| Formula | Space group | Functional | Remark | Energy of mixing ΔE_mix (reference states: In3Ga and Mg3Ga, both in space group I4/mmm) [meV per atom] |
|---|---|---|---|---|
| Mg5InGa2 | C222 | r2SCAN+D3(BJ) | doubtful: it includes the strain energy of another functional's geometry | -30.49 |